First-principles data

Task: estimate the r²SCAN on HSE06 geometries result for a substitutional rhenium impurity in Si-I (charge 0, spin 1/2, about D2d symmetry, nucleus: Si with 4 Si at 2.35 to 2.36 Å, 3.86 Å from the atom with the most spin, mean of 8 alike) (remark: a mean over unlike nuclei or directions).
Answer: net spin within the atom's Voronoi cell 0.016 electrons